r2SCAN meta-GGA gives a neutral Hf vacancy (6-fold site) in Hf4C3Ge (space group P63/mmc) (48-atom cell) a D(E) averaged from about 0.4 eV below to about 0.4 eV above E_F of 0.194 states/eV per atom. GGA-PBEsol gives B on the C site (site 1 of 2) in trigonal TaNb2CN2 (space group P3m1) (substituted fraction x = 1/8) a D(E) averaged from about 0.4 eV below to about 0.4 eV above E_F of 0.328 states/eV per atom. r2SCAN+D3(BJ)-ATM gives Cl on the S site (site 3 of 5) in monoclinic Hf4NbS10 (space group C2/m) (substituted fraction x = 1/30) (remark: doubtful: the average over energy may be far from the value at the Fermi level itself, and can even change the other way) a D(E) averaged from about 0.4 eV below to about 0.4 eV above E_F of 0.205 states/eV per atom. r2SCAN+SOC gives Ge on the Si site (next to 7 Hf, 1 Ni and 1 Si) in monoclinic Hf3NiSi3 (space group C2/m) (substituted fraction x = 1/18) a D(E) averaged from about 0.4 eV below to about 0.4 eV above E_F of 0.416 states/eV per atom. N12 gives Ta2VMoC2 (space group P3m1) a D(E) averaged from about 0.4 eV below to about 0.4 eV above E_F of 0.436 states/eV per atom. HSE03 gives a neutral Ca vacancy in CaPt3B (space group Pm) (30-atom cell) a D(E) averaged from about 0.4 eV below to about 0.4 eV above E_F of 0.307 states/eV per atom. GGA-PBEsol predicts that cubic FeRh2In (space group Fm-3m) has a D(E) averaged from about 0.4 eV below to about 0.4 eV above E_F of 1.002 states/eV per atom, a spin polarisation in the vicinity of the Fermi level of -73.89 % and a max. atomic spin moment m_s of 3.273 μB. r2SCAN meta-GGA gives a neutral Ag vacancy in Pd5Ag4 (space group I4/mmm) (27-atom cell) a D(E) averaged from about 0.4 eV below to about 0.4 eV above E_F of 0.665 states/eV per atom. r2SCAN+SOC gives tetragonal Sc15TaAg8Zn8 (space group I4mm) a D(E) averaged from about 0.4 eV below to about 0.4 eV above E_F of 0.784 states/eV per atom. HSEsol predicts that Sr3RhN3 (space group P63/m) has a D(E) averaged from about 0.4 eV below to about 0.4 eV above E_F of 0.280 states/eV per atom. GGA-PBEsol predicts that Si on the P site in rhombohedral In3GaPSb3 (space group R3m) (substituted fraction x = 1/4) has a D(E) averaged from about 0.4 eV below to about 0.4 eV above E_F of 0.161 states/eV per atom. DFT-LDA gives Sn on the Sb site in rock-salt NpSb (substituted fraction x = 1/16) a D(E) averaged from about 0.4 eV below to about 0.4 eV above E_F of 3.757 states/eV per atom, a spin polarisation in the vicinity of the Fermi level of 93.60 %, a total spin magnetic moment of the cell of 62.03 μB and a max. atomic spin moment m_s of 3.575 μB.